Calculations on Y at the Al position neighboring Y at the Al position in alpha-aluminum oxide (space group R-3c, No. 167) (charge -1, spin 1/2, about C1 symmetry, nucleus: Al with 6 O at 1.79 to 2.05 Å, 4.91 Å from the atom with the most spin) with PBEsol on HSE06 geometries yield a ²⁷Al CQ of -11.5 MHz and a spin density integrated over the atom's Voronoi cell of 0.010 electrons.